Simulation summary

Task: estimate the transition-state theory on r2SCAN+rVV10 result for triethylaluminium adsorbed on clean Ru(0001) (1.01 nm² of surface per supercell).
Answer: Arrhenius activation energy Ea,des for desorption of the intact molecule, T = 250 °C 2.95 eV, log10 of the attempt frequency for molecular desorption in s⁻¹ at 250 °C 19.5, lg(k_des/s⁻¹), molecular desorption, T = 150 °C -15.7, lg(k_des/s⁻¹), molecular desorption, T = 250 °C -9.0, lg(k_des/s⁻¹), molecular desorption, T = 350 °C -4.4 and lg(k_des/s⁻¹), molecular desorption, T = 450 °C -1.1

Q: What does r2SCAN+rVV10 give for perovskite BaTiO3 with 1 Y for Ti and 1 Ta for Ti in 8 formula units (lowest arrangement found, stress-free, space group Cm) (remark: not checked against measurements)?
A: The theoretical energy band gap is 2.50 eV.

Task: estimate the r2SCAN+rVV10 result for an N atom (bonded to 2 C and Sn, and to Mo of the surface; one of 2 alike) of intact adsorbed Sn(NMe2)4 on O(2×1)/Mo(110) with threefold-hollow adsorption at θ_O = 0.5 (0.89 nm⁻² coverage).
Answer: N–C bond length 1.48 angstrom, N–Sn bond length 2.21 angstrom, nitrogen–molybdenum bond distance to the surface 2.30 angstrom and vertical position with respect to the top non-H surface atom prior to adsorption 1.3 angstrom

Task: estimate the r2SCAN on r2SCAN+rVV10 geometries result for the reaction Hf-O + CH3OH → Hf-OCH3 + H-O of one molecule with one Hf-O bond in glassy HfO2 (one typical site with d(Hf–O) = 2.17 Å, CN(attacked Hf) = 7 O, CN(leaving O) = 4 Hf, ∠Hf–O–Hf = 101°, 106° and 130° to this bond) (remark: not checked against measurements; a learned potential made the glass; other bonds change too; the search is unsure in glasses with a metal).
Answer: energy of the unreacted molecule adjacent to the bond vs. the isolated molecule and guest-free glass 2.82 eV

Q: What does HSE06 on r2SCAN geometries give for an O atom (bonded to 2 In and 1 Ga at 1.82 to 2.21 Å) in InGaZnO4 (amorphous, quench rate = 270 K/ps) (melt-quench model no. 7, without defects) (remark: such values missed their lab check; a learned potential made the glass)?
A: The C_Q (e²qQ/h) of ¹⁷O is 4.04 MHz.

Task: estimate the r2SCAN meta-GGA result for Li on Ga's site next to a vacancy of O in beta-Ga2O3 [C2/m] (in its lowest form at each charge) (remark: the supercell may bias an open shell's anisotropy; not checked against measurements).
Answer: ∂E^f/∂ε_biax, (001) plane, tensile ε > 0, q = +2, EF = VBM -136 meV/% and dE^f/dε under [100] uniaxial tension, charge state +2, EF = EV -33 meV/%

Q: What does PBE0-D3(BJ) on r2SCAN+rVV10 geometries give for the reaction B-O + HF → B-F + H-O of one molecule with one B-O bond in BSG oxide with a 4:15 B-to-Si atomic ratio (simulation cell Si30B8O72) (one typical site, d(B–O) = 1.36 Å, ∠B–O–Si = 145°, attacked B coordination 3 O, leaving O coordination 1 B + 1 Si) (remark: the glass is a bond-switching model; the attacked bond doesn't fully break)?
A: The theoretical Eg (Γ point, TS) is 8.21 eV and the theoretical Eg(Γ) of the product cell is 8.08 eV.

Q: What does r2SCAN on HSE06 geometries give for In on Zn's site next to a vacancy of Zn in wurtzite ZnO [P63mc] (charge 0, spin 1/2, about C1 symmetry, nucleus: O with 3 Zn at 2.00 to 2.01 Å, with the most spin)?
A: The ¹⁷O NQCC is -6.47 MHz and the site spin magnetisation (Voronoi-cell integration) is 0.554 electrons.

Q: What does HISS give for interstitial F in non-crystalline In-Ga oxide of metal ratio In:Ga = 1:5 (site of a twofold-coordinated fluoride anion at charge -1, F–Ga distances of 1.98 and 2.04 Å, Fermi energy at the conduction band edge, with respect to ½F2) (remark: a learned potential made the glass; not checked against measurements; one site in one model)?
A: The E_f (q = -1) is -3.73 eV.

Task: estimate the transition-state theory on ωB97M-V//r2SCAN+rVV10 result for thiophene adsorbed on model SiOCH: methylated a-SiO2, 2.8 Si-CH3 nm⁻², 1.4 OH nm⁻² (lateral cell area 1.45 nm², under 10 Pa of gas) (remark: not checked against measurements; one patch of a glass that a learned potential made; the slab may have a lower form).
Answer: log10 of the equilibrium fractional coverage by the intact molecule at 250 °C, ignoring reactions -6.5

Task: estimate the DD-PBE0 on HSE06 geometries result for interstitial Ru in diamond cubic Si [Fd-3m] (charge +1, spin 1/2, about D2d symmetry, nucleus: Ru with 10 Si at 2.44 to 2.77 Å, part of the defect and with the most spin) (remark: not checked against measurements).
Answer: e²Qq/h for ¹⁰¹Ru -67.3 MHz

Task: estimate the HSE06 (partly with r2SCAN force constants) + T-matrix and Boltzmann transport result for interstitial B (B_i) in 3C-silicon carbide [F-43m] (charge state +1, free-carrier scattering neglected) (remark: the same calculation in r2SCAN missed its lab check on dopants that give free carriers; the defect's scattering is probably a little low; may not be converged in the phonon mesh; from a small supercell, whose images affect the defect strongly).
Answer: lattice thermal conductivity κL (300 K, 1e17 defects/cm³) 540 W/(m K), phonon thermal conductivity at 300 K and a defect density of 1 × 10¹⁸ cm⁻³ 534 W/(m K), lattice thermal conductivity κl (300 K, 1e19 defects/cm³) 482 W/(m K), phonon thermal conductivity at 300 K and a defect density of 1 × 10²⁰ cm⁻³ 317 W/(m K) and kL (300 K, defect conc. 1e21 cm⁻³) 159 W/(m K)

Q: What does ωB97M-V//ωB97X-D3(BJ) give for gaseous [NbF5]2 (name: niobium pentafluoride dimer) (remark: not checked against measurements)?
A: The adiabatic IE is 12.89 eV, the vertical electron affinity EA_v is 2.01 eV, the AEA is 2.98 eV and the VDE of the anion is 3.96 eV.

Q: What does r2SCAN meta-GGA give for a Zn atom (bonded to 4 O; 3.34 Å from the defect) at interstitial H (charge -1; as a hydroxyl; nearest metals Zn at 2.3 Å, Zn at 2.3 Å, Ga at 2.5 Å, Ga at 2.8 Å and In at 3.0 Å) in amorphous multicomponent oxide with In, Ga and Zn cations in a mole ratio of 1:1:2 (remark: not checked against measurements; a learned potential made the glass; metals trap two of the electrons, and in HSE06 such forms are almost never as stable as charge +1; without the cell's charged background, about 0.2 eV higher per unit of positive charge; with the core hole its sign may differ)?
A: The ΔEB(Zn 1s, initial state) with respect to the pristine-film Zn average is -0.18 eV and the initial-state ΔBE(Zn 1s) vs. the same atom without the defect is -0.04 eV.

Q: What does r2SCAN meta-GGA give for Ta incorporated on the B sublattice (Ta_B) in zinc-blende boron phosphide (remark: the spin is unsure)?
A: The number of unpaired electrons in the +2 charge state is 0.0, the number of unpaired electrons in the +1 charge state is 1, the number of unpaired electrons in the 0 charge state is 2, the local magnetic moment on the Ta atom in charge state +1, within its PAW sphere is 0.43 Bohr magnetons and the local magnetic moment on the Ta atom in charge state 0, within its PAW sphere is 1.03 Bohr magnetons.

Q: What does PBE0-D3(BJ)//ωB97X-D3(BJ) give for the reactant complex of the gas-phase reaction MoOF4 + cyclo[OSiH2OSiH2] → MoO(OSiH2OSiH2F)F3 (singlet; second reactant: a molecular model of a siloxane ring of two Si; surface modeled: silica) (remark: not checked against measurements)?
A: The enthalpy relative to the separated reactants at 298 K is -71.2 kJ mol⁻¹.

Task: estimate the rev-vdW-DF2//r2SCAN+rVV10 result for the reaction Ta(NMe2)5 → Ta(NMe2)4* + NMe2* (Ta(NMe2)5 = pentakis(dimethylamido)tantalum) at a full inhibitor layer of acetic acid (bound by AcOH → C2H3O2* + ½ H2; 6.7 per nm²) on clean Cu(111) (1.48 nm² of surface per supercell) (remark: not checked against measurements; a surface atom is drawn up, over an unknown barrier; from a constrained structure, not a true saddle; the inhibitors move aside, over an unknown barrier).
Answer: transition-state energy relative to the separated reactants 1.79 eV, activation energy Ea referenced to the adsorbed state 2.29 eV and shift of the transition-state energy by the inhibitor, inhibited less uninhibited surface, each at its best site 1.43 eV

Q: What does rev-vdW-DF2 give for Rh(CH3C(O)CHC(CH2)O)(CO)2 adsorbed on Si-terminated MnP-type RhSi(011) (axes b < a < c)?
A: The internal Rh-O bond length of the adsorbate is 2.28 angstrom, the longest C–O bond in the adsorbed species is 1.35 angstrom and the longest Rh–C bond in the adsorbed species is 1.99 angstrom.

Q: What does RPBE//rev-vdW-DF2 give for the CH3CH(CH3)C(CH3)CH3* ⟶ CH3C(CH3)C(CH3)CH3* + H* dissociation on the mixed Ru/Si-terminated (110) facet of RuSi (CsCl type) (remark: the top lies below the separated reactants or products)?
A: The intrinsic activation energy of the surface step, from the adsorbed reactant is 0.17 eV.

Q: What does harmonic transition-state theory on r2SCAN+rVV10//rev-vdW-DF2 give for the reaction H2* + Cl* → HCl* + H* on Co/Si-terminated CoSi2(110) (remark: the same calculation in rev-vdW-DF2 missed its lab check on barriers)?
A: The log10(kf/s⁻¹) at 200 °C, per site at unit coverages is -0.6, the log10(kf/s⁻¹) at 300 °C, per site at unit coverages is 1.8, the log10(kf/s⁻¹) at 400 °C, per site at unit coverages is 3.4 and the log10 of the backward rate constant in site⁻¹ s⁻¹ at 300 °C and unit coverages is 9.5.

Task: estimate the RPBE result for a regular Si-N bond near the interface of Si2N2O on Si(001) (2.2 Å into the amorphous Si2N2O from interface 1, total charge 0, reaction: Si-N + H2 → Si-H + H-N) (remark: one path at one site in one model; not checked against measurements).
Answer: energy of the reaction-path starting point relative to the neutral site and H2 at infinite separation 1.05 eV, ETS − E(site⁰) − E(H2, gas) 1.95 eV and energy of the final state with respect to the neutral site plus free H2 0.46 eV

Q: What does DFT-LDA give for cation-deficient wurtzite Al0.75Sc0.25N with 2.08% of cation sites vacant to compensate Zr on 6.25% of cation sites (zero stress, one Al32Sc12Zr3N48 special quasirandom structure (SQS))?
A: The piezoelectrically stiffened longitudinal sound velocity along the c axis is 8.53 km s⁻¹.

Q: What does PBE0-D3(BJ)/SMD//B3LYP-D4 with no outer waters give for the aqueous conversion of [Cd(H2PO4)(H2O)5]⁺ (octahedral, singlet, ligand bound by 1 phosphoryl O, protonated at phosphoryl O ×2) to [Cd(H2PO4)(H2O)6]⁺ (pentagonal bipyramidal, singlet, ligand bound by 1 phosphoryl O, protonated at phosphoryl O ×2) (balanced by liquid water; ligand, in any protonation state: phosphate) (remark: not checked against measurements)?
A: The ΔG°(25 °C) is 19.7 kJ mol⁻¹.

Task: estimate the r2SCAN-D4//PBE0-D3(BJ) result for the gas-phase reaction [Sn(OH)2]2 → 2 Sn(OH)2 (remark: not checked against measurements).
Answer: reaction enthalpy for dissociation at 298 K 156.0 kJ mol⁻¹

Q: What does scalar-relativistic MP2 give for an isolated pair of neutral O and Xe atoms (lowest electronic state found, relative to the separate atoms) (remark: not checked against measurements)?
A: The energy relative to the separated atoms at R = 0.2 Å is 7910.8 eV, the energy relative to the separated atoms at R = 0.25 Å is 4877.2 eV, the energy relative to the separated atoms at R = 0.3 Å is 3220.3 eV, the energy relative to the separated atoms at R = 0.35 Å is 2246.0 eV, the energy relative to the separated atoms at R = 0.4 Å is 1615.9 eV and the energy relative to the separated atoms at R = 0.45 Å is 1176.7 eV.

Task: estimate the rev-vdW-DF2 on r2SCAN+rVV10 geometries result for one H2 molecule in a-SiOC (9 at.% C, H-free, Si42C10O64 supercell) (at one cell's lowest site, centred 3 Å from the nearest atom of the undisturbed glass, closest contacts H to O 2.71 Å and H to O 2.94 Å) (remark: not checked against measurements; the glass is a bond-switching model).
Answer: insertion energy (from the gas phase, negative when bound) -0.13 eV

Task: estimate the r2SCAN on PBEsol geometries result for oxygen atoms inserted at random interstitial positions in orthorhombic ZrSi2 (zirconium disilicide) [Cmcm] (11.8 for every 100 atomic sites of the perfect crystal).
Answer: electronic density of states at the Fermi energy, N(EF) 0.24 states/(eV atom)

Task: estimate the HSE06 hybrid DFT result for a vacancy of Ge in diamond-cubic Ge [Fd-3m] (net spin 1 μB at charge -3 and 0 μB at charge -4) (remark: such barriers missed their lab check, and real ones can be far lower).
Answer: classical barrier for electron capture at charge state -3 (configuration-coordinate diagram) 0.00 eV, Marcus-theory energy barrier to electron capture, initial charge -3 0.00 eV and activation barrier for capture of a hole at charge -4, Marcus model 1.95 eV

Q: What does r2SCAN meta-GGA give for a Ga atom (bonded to 4 O; 3.38 Å from the defect) at interstitial H (charge -1; as a hydroxyl; nearest metals In at 2.6 Å, In at 2.7 Å, In at 3.0 Å, Zn at 3.0 Å and In at 3.2 Å) in amorphous multicomponent oxide with In, Ga and Zn cations in a mole ratio of 4:2:3 (remark: such values missed their lab check; a learned potential made the glass; metals trap two of the electrons, and in HSE06 such forms are almost never as stable as charge +1)?
A: The ⁷¹Ga NMR quadrupolar coupling parameter C_Q is 6.6 MHz and the quadrupolar asymmetry parameter ηQ is 0.64.

Q: What does HSE06 (relaxed in HSE06) give for interstitial F in non-crystalline In-Ga oxide of metal ratio In:Ga = 1:2 (EF at the CBM, referenced to ½F2) (remark: a learned potential made the glass; not checked against measurements)?
A: The root-mean-square deviation of the formation energy from its site average, charge -1 is 0.28 eV.

Q: What does transition-state theory on rev-vdW-DF2//r2SCAN+rVV10 give for the reaction Mo(PhEt)2 → C16H19Mo* + H* (by C-H scission, on the surface's metal atoms; Mo(PhEt)2 = bis(ethylbenzene)molybdenum) at a full inhibitor layer of butanethiol (bound by BuSH → C4H9S* + ½ H2; 5.6 per nm²), less one molecule per cell, on bare TiN(100) (1.78 nm² cell, gas at 10 Pa) (remark: not checked against measurements; a structure isn't fully relaxed; from a constrained structure, not a true saddle; its electronic state is in doubt; the reference layer relaxed to a lower form; with estimated vibrations)?
A: The log10 k_fwd (k_fwd in s⁻¹, adsorbed reactant) at 250 °C is -20.8.

Q: What does RPBE//rev-vdW-DF2 give for CH3NC(CH3)NCH adsorbed on the Al/Rh-terminated RhAl(110) surface (remark: the same calculation in rev-vdW-DF2 missed its lab check)?
A: The formation energy relative to CH4(g), NH3(g) and H2(g) is 6.16 eV.